* monoclinic zirconium(IV) oxide, chromium-for-zirconium substitution, charge -2, spin 2, about C1 symmetry, nucleus: O with 1 Cr at 2.00 Å and 2 Zr at 2.00 to 2.10 Å, 2.0 Å from the atom with the most spin: HSE06 isotropic ¹⁷O HFCC 3.02 MHz, A_dip(¹⁷O) (A∥ = A_iso + 2A_dip) 0.25 MHz, nuclear quadrupole coupling constant of ¹⁷O -0.61 MHz, asymmetry parameter η 0.67, atomic spin population (Voronoi partitioning) 0.027 electrons, Ns↑ − Ns↓ in the atom's PAW sphere -0.002 electrons
* baddeleyite-type hafnium(IV) oxide, lithium interstitial defect complexed with a titanium-for-hafnium substitution, charge -1, spin 1, about C1 symmetry, nucleus: O with 1 Li at 2.14 Å, 3 Hf at 2.16 to 2.22 Å and 1 Ti at 2.29 Å, 2.29 Å from the atom with the most spin: r2SCAN on HSE06 geometries (remark: in a test radical the isotropic part was over 25% off the all-electron value) isotropic ¹⁷O HFCC -0.84 MHz, A_dip(¹⁷O) (A∥ = A_iso + 2A_dip) -0.82 MHz
* corundum (aluminum(III) oxide), silicon-for-aluminum substitution complexed with a magnesium-for-aluminum substitution, charge +1, spin 1/2, about C1 symmetry, nucleus: O with 3 Al at 1.87 to 2.05 Å and 1 Mg at 2.33 Å, with the most spin: r2SCAN on HSE06 geometries (remark: in a test radical the isotropic part was over 25% off the all-electron value) isotropic ¹⁷O HFCC -78.0 MHz, A_dip(¹⁷O) (A∥ = A_iso + 2A_dip) -92.3 MHz
* zinc monoxide, tellurium-for-oxygen substitution, charge +1, spin 1/2, about C1 symmetry, nucleus: O with 4 Zn at 1.94 to 2.00 Å, 3.37 Å from the atom with the most spin: PBEsol on HSE06 geometries isotropic ¹⁷O HFCC -13.6 MHz, A_dip(¹⁷O) (A∥ = A_iso + 2A_dip) -10.2 MHz, nuclear quadrupole coupling constant of ¹⁷O -0.89 MHz, atomic spin population (Voronoi partitioning) 0.066 electrons
* magnesium monoxide, oxygen vacancy complexed with a scandium-for-magnesium substitution, charge 0, spin 1/2, about C2v symmetry, nucleus: O with 5 Mg at 2.07 to 2.11 Å and 1 Sc at 2.25 Å, 2.25 Å from the atom with the most spin: r2SCAN on HSE06 geometries (remark: in a test radical the isotropic part was over 25% off the all-electron value) isotropic ¹⁷O HFCC -2.02 MHz, A_dip(¹⁷O) (A∥ = A_iso + 2A_dip) -1.62 MHz
* hafnium zirconate (Pc, #7), oxygen vacancy complexed with an yttrium-for-zirconium substitution, polar orthorhombic phase, Hf and Zr in alternate (001) planes, charge +2, spin 1/2, on the O site with 1 Hf and 2 Zr at a mean 2.11 Å, about C1 symmetry, nucleus: O with 1 Zr at 2.13 Å, 2 Hf at 2.18 Å and 1 Y at 2.79 Å, 2.62 Å from the atom with the most spin: DD-PBE0 on HSE06 geometries isotropic ¹⁷O HFCC -7.96 MHz, A_dip(¹⁷O) (A∥ = A_iso + 2A_dip) -6.06 MHz, nuclear quadrupole coupling constant of ¹⁷O -1.53 MHz, atomic spin population (Voronoi partitioning) 0.034 electrons
* β-gallium sesquioxide, indium-for-gallium substitution complexed with an iron-for-gallium substitution, charge +1, spin 2, on the Ga site with 6 O at a mean 2.00 Å and the Ga site with 6 O at a mean 2.00 Å, about C1 symmetry, nucleus: O with 3 Ga at 1.86 to 2.07 Å and 1 Fe at 2.10 Å, 2.1 Å from the atom with the most spin: DD-PBE0 on HSE06 geometries (remark: the ground state is unsure) isotropic ¹⁷O HFCC -13.2 MHz, A_dip(¹⁷O) (A∥ = A_iso + 2A_dip) -4.51 MHz, nuclear quadrupole coupling constant of ¹⁷O -2.41 MHz, atomic spin population (Voronoi partitioning) 0.097 electrons
* cubic Y2O3 (Ia-3), Fe on Y's site, charge -2, spin 3/2, on the Y site with 6 O at a mean 2.28 Å, about C1 symmetry, nucleus: O with 3 Y at 2.17 to 2.23 Å, 2.84 Å from the atom with the most spin: r2SCAN on HSE06 geometries (remark: in a test radical the isotropic part was over 25% off the all-electron value) isotropic ¹⁷O HFCC -3.13 MHz, A_dip(¹⁷O) (A∥ = A_iso + 2A_dip) -1.37 MHz